Calculated properties

Calculations on VReOs6 in P-6m2 with PBEsol yield a ρ of 20.66 g/cm³, an energy above the convex hull of competing phases of 17 meV/atom and a DOS at the Fermi level of 0.85 per eV per atom. Calculations on RuOs3Al12 in Amm2 with HSE06 yield a computed smallest direct gap of 1.37 eV, a ρ of 5.94 g/cm³ and an energy above the convex hull of competing phases of 32 meV/atom. Calculations on Al16Sb15Te in I-43m with r²SCAN, Reuss's bound at 300 K yield a r2SCAN-calculated K_Reuss at 300 K of 50.9 GPa. With r²SCAN+rVV10, we obtain for K2InGaSn4 in P212121 a bulk modulus B of 38 GPa. With r2SCAN, we obtain for MgAl2SiAs4 in Cmcm a bulk modulus B of 64 GPa. With r²SCAN+rVV10, we obtain for RbErBeCl6 in P3 a ρ of 2.98 g/cm³ and an energy above the convex hull of competing phases of 139 meV/atom. Calculations on Rh2WO6 in P-31m with r²SCAN+U yield a total magnetic moment per atom of 0.00 Bohr magnetons per atom. With r2SCAN, we obtain for the (10-11) surface of Sc3HfTe4 in P-3m1 a vacuum work function of 3.65 eV. Calculations on Ti3Nb2C3N2 in R3m with r2SCAN yield a total magnetic moment per atom of 0.00 Bohr magnetons per atom. With r2SCAN, we obtain for Mo2O5Cl2 in Cmc21 a computed Kane parameter Ep for the transition across the lowest direct bandgap of 0.00 eV. With r2SCAN, we obtain for YScN2 in R-3m an atomic volume of 13.0 Å³/atom. Calculations on 4H-AlN in P63mc with Boltzmann equation in r²SCAN yield a coherence fraction κC/(κP + κC) at 300 K from r2SCAN BTE calculations of 0.00 %, a κL,max/κL,min at 300 K (r2SCAN, BTE) of 1.28, a lattice thermal conductivity along the least conductive direction at 300 K (BTE, r2SCAN) of 203.41 W/m-K, an average frequency-normalised phonon linewidth at 300 K (Boltzmann transport, r2SCAN) of 0.20 %, an average κL at 300 K (BTE, r2SCAN) of 240.91 W/m-K and an isotropically averaged lattice contribution to the thermal conductivity for a crystallite size of 20 nm at 300 K (DFT, r2SCAN) of 31.4 W/m-K. As measured, AlN (wurtzite, P63mc) has a thermal conductivity of 260 W/(m K). With revTPSS, we obtain for Sr2La in P4/nmm a total magnetic moment per atom of 0.00 Bohr magnetons per atom. With r²SCAN+U, we obtain for PbMoO4 in P21/c (temperature: 300) a phonon thermal conductivity in the c direction at 300 K from the BTE with r2SCAN+U force constants of 0.72 W/m-K. In the lab, PbMoO4 (I41/a) shows a thermal conductivity of 1.5 W/(m K) (along c). With r2SCAN, we obtain for a (116)-oriented surface of PaTa2B3O12 in I41/amd a surface energy per unit area of 0.66 J m-2. With r2SCAN, we obtain for CsSnBi in Pnma a bulk modulus B of 9 GPa.